Formula & Symmetry & Case & experiment & Theory & Result \\
\hline
In$_2$SSe$_2$ & P$\bar{3}$m1 & - & - & PBE+D3(BJ) & VRH shear modulus G 15.10 GPa; polycrystalline Young's modulus (Hill) 39.38 GPa; elastic tensor component C$_{11}$ 89.14 GPa; elastic tensor component C$_{12}$ 34.28 GPa; elastic tensor component C$_{13}$ 15.12 GPa; elastic tensor component C$_{33}$ 34.94 GPa \\
InGaSe2 & P-6m2 & - & - & PET-OMat-S+D3(BJ) (machine-learned potential) & VRH shear modulus G 16.19 GPa; polycrystalline Young's modulus (Hill) 41.10 GPa; elastic tensor component C$_{11}$ 78.35 GPa; elastic tensor component C$_{12}$ 22.80 GPa; elastic tensor component C$_{13}$ 10.77 GPa; elastic tensor component C$_{33}$ 39.92 GPa \\
Pb$_4$SnCGe$_4$ & R3m & - & - & PET-OMAD-S (machine-learned potential) & VRH shear modulus G 18.12 GPa; polycrystalline Young's modulus (Hill) 48.11 GPa; elastic tensor component C$_{11}$ 73.04 GPa; elastic tensor component C$_{12}$ 35.96 GPa; elastic tensor component C$_{13}$ 28.49 GPa; elastic tensor component C$_{33}$ 87.01 GPa \\
TiO$_2$ (titanium dioxide) & P4$_2$/mnm & lattice fixed to that of ZrO$_2$ & unstrained TiO2 (phase not stated): shear modulus 111 GPa; unstrained TiO2 (tetragonal): Young's modulus 283 GPa & MACE-MPA-0 (machine-learned potential) & VRH shear modulus G 27.38 GPa; polycrystalline Young's modulus (Hill) 64.88 GPa; elastic tensor component C$_{11}$ 75.25 GPa; elastic tensor component C$_{12}$ -24.69 GPa; elastic tensor component C$_{13}$ 67.40 GPa; elastic tensor component C$_{33}$ 198.7 GPa \\
W2TeO9 & P-3m1 & - & - & PET-OMAD-S (machine-learned potential) & VRH shear modulus G 121.3 GPa; polycrystalline Young's modulus (Hill) 306.8 GPa; elastic tensor component C$_{11}$ 375.5 GPa; elastic tensor component C$_{12}$ 101.8 GPa; elastic tensor component C$_{13}$ 173.8 GPa; elastic tensor component C$_{33}$ 303.3 GPa \\
Ni$_3$PdSi$_4$ & Pm & - & - & PET-OMat-S (machine-learned potential) & VRH shear modulus G 60.21 GPa; polycrystalline Young's modulus (Hill) 160.2 GPa \\
PbHfSr$_2$O$_6$ & Fm$\bar{3}$m & at 5 GPa & - & GGA-PBEsol & VRH shear modulus G 82.88 GPa; polycrystalline Young's modulus (Hill) 214.6 GPa; elastic tensor component C$_{11}$ 336.9 GPa; elastic tensor component C$_{12}$ 92.76 GPa; elastic tensor component C$_{44}$ 63.65 GPa \\
Co6RuPtC2 & P4/mmm & - & - & MACE-MPA-0 (machine-learned potential) & VRH shear modulus G 107.2 GPa; polycrystalline Young's modulus (Hill) 279.2 GPa; elastic tensor component C$_{11}$ 436.7 GPa; elastic tensor component C$_{12}$ 136.3 GPa; elastic tensor component C$_{13}$ 136.3 GPa; elastic tensor component C$_{33}$ 430.8 GPa \\
RePb$_2$LiO$_6$ & Fm$\bar{3}$m & - & - & SevenNet-l3i5 (machine-learned potential) & VRH shear modulus G 23.81 GPa; polycrystalline Young's modulus (Hill) 64.84 GPa; elastic tensor component C$_{11}$ 94.42 GPa; elastic tensor component C$_{12}$ 69.77 GPa; elastic tensor component C$_{44}$ 36.94 GPa \\
Zn$_5$S$_4$Se & R3m & - & - & Stillinger-Weber (force field) & VRH shear modulus G 27.10 GPa; polycrystalline Young's modulus (Hill) 73.32 GPa; elastic tensor component C$_{11}$ 117.8 GPa; elastic tensor component C$_{12}$ 63.86 GPa; elastic tensor component C$_{13}$ 63.38 GPa; elastic tensor component C$_{33}$ 129.9 GPa \\
Cd2ZnTe3 & Cm & - & - & Stillinger-Weber (force field) & VRH shear modulus G 20.58 GPa; polycrystalline Young's modulus (Hill) 53.78 GPa; polycrystalline Poisson's ratio ν (Hill average) 0.307; longitudinal acoustic velocity (polycrystalline average) 3.563 km s⁻¹; transverse sound velocity v$_t$ of the polycrystalline aggregate 1.880 km s⁻¹; θ$_D$ from the mean sound velocity 197.1 K \\
VW$_2$HfSi$_4$ & Pm & - & - & PET-OMat-S (machine-learned potential) & VRH shear modulus G 90.17 GPa; polycrystalline Young's modulus (Hill) 233.1 GPa; polycrystalline Poisson's ratio ν (Hill average) 0.292; longitudinal acoustic velocity (polycrystalline average) 5.553 km s⁻¹; transverse sound velocity v$_t$ of the polycrystalline aggregate 3.008 km s⁻¹; θ$_D$ from the mean sound velocity 407.2 K \\